Calculated properties

| formula | symmetry | method | result |
|---|---|---|---|
| Sc3Au2AgO6 | C2/m | DFT-r2SCAN | volume 13.8 Å³ per atom |
| AlFe2Si | Fm-3m | DFT-r2SCAN | theoretical density 6.48 g/cm^3; energy relative to the most stable decomposition products 33 meV/atom; energy of cohesion 4.64 eV per atom; total DOS at the Fermi energy 0.63 per eV per atom |
| VNbO5 | Pnma | r2SCAN+rVV10 | shear modulus of elasticity 41 GPa; E-modulus 109 GPa |
| PbSn2O6 | P42/mnm | DFT-HSE06 | computed bandgap energy 1.66 eV |